- Nb4HfN5 (space group I4/m), O replacing N (next to 2 Hf and 4 Nb), 1 of 20 replaced: HSE06 N(E) within ~0.4 eV of EF 0.260 states/eV per atom
- AgCuAs2O4 (space group P1): r²SCAN (remark: doubtful: two programs disagree under PBEsol) incompressibility 31 GPa